Computed values

formula; system; method; average distance from each atom to its closest neighbor [angstrom]; shortest Al–X distance (X in the first shell) [angstrom]; largest Al–ligand distance in the first coordination shell [angstrom]
elpasolite Na2LiAlH6; +2% uniaxial strain along [110], other dimensions held; PBEsol; 1.932; 1.748; 1.758